DFT results

Q: What does r2SCAN+D3(BJ) give for a freestanding sheet of arsenolamprite (arsenic) (2L)?
A: The theoretical band gap is 0.61 eV.
Measurements on bulk As (orthorhombic, Cmce) find a band gap of 0.3 eV (approximate, electrical gap, conductivity vs temperature).